A15 Nb3Rh, substitutional cadmium impurity at the rhodium site, 25% Cd-doped | GGA-PBEsol | density of states within about 0.4 eV of the Fermi energy: 0.979 states/eV per atom
Ir1 Sb2 Zr6 [#189], substitutional arsenic impurity at the antimony site, 25% As-doped | optB88-vdW | density of states within about 0.4 eV of the Fermi energy: 0.837 states/eV per atom
Au4 Ga2 Mg2 Sr3 [#164] | WC | density of states within about 0.4 eV of the Fermi energy: 0.504 states/eV per atom
Ti3C2Si [P63/mmc], Ge substituting for C, 1 in 16 | r2SCAN+D3(BJ)-ATM | density of states within about 0.4 eV of the Fermi energy: 0.312 states/eV per atom
Al3 Fe1 Si2 [#60], substitutional antimony impurity at the silicon site, 1 out of 8 | DFT-LDA | density of states within about 0.4 eV of the Fermi energy: 0.241 states/eV per atom
Ir4 Sn4 Sr3 [#121] | r2SCAN+SOC | density of states within about 0.4 eV of the Fermi energy: 0.468 states/eV per atom
Sc3Au2Ga4 [C2/m] | HSE06 hybrid DFT | density of states within about 0.4 eV of the Fermi energy: 0.363 states/eV per atom
CsCl-type RuSi [#221], substitutional lead impurity at the ruthenium site, 1 out of 16 | r2SCAN meta-GGA | density of states within about 0.4 eV of the Fermi energy: 0.299 states/eV per atom
Al2 Ga1 N2 P1 [#156], neutral nitrogen vacancy (next to 1 Al and 3 Ga), 24-atom supercell | HSE06 hybrid DFT | density of states within about 0.4 eV of the Fermi energy: 0.127 states/eV per atom
C2 Sb1 Si1 Ti4 [#187], neutral antimony vacancy, 32-atom supercell | MS-B86bl | density of states within about 0.4 eV of the Fermi energy: 0.505 states/eV per atom
C1 Ge1 Si3 [#160], substitutional aluminum impurity at the silicon site (site 3 of 6), 1 out of 18 | DFT-LDA | density of states within about 0.4 eV of the Fermi energy: 0.132 states/eV per atom
C1 La1 Ru2 Zn2 [#123], substitutional silicon impurity at the carbon site, 1 out of 4 | r2SCAN meta-GGA | density of states within about 0.4 eV of the Fermi energy: 0.422 states/eV per atom